DFT results

Task: estimate the optB88-vdW//rev-vdW-DF2 result for the reaction Rh(CH2CHCH)* → Rh* + CH2CHCH* on Rh(100) (remark: the same calculation in rev-vdW-DF2 missed its lab check).
Answer: forward activation barrier from the adsorbed reactant 0.25 eV

Task: estimate the r2SCAN+rVV10//rev-vdW-DF2 result for the reaction Ru(tmm)(CO)3* → Ru(tmm)(CO)2* + CO* on Ru(10-15) precovered with 11.8 H per nm² (1.69 nm² cell, tmm: trimethylenemethane) (remark: the same calculation in rev-vdW-DF2 missed its lab check on clean surfaces' barriers; a ligand is bound by another atom than usual).
Answer: forward activation barrier from the adsorbed reactant 0.02 eV